Calculations on HfNbN$_{2}$ [P-6m2] (external pressure of 10 GPa) with DFT-PBEsol yield a mean atomic volume of 10.5 A^3/atom.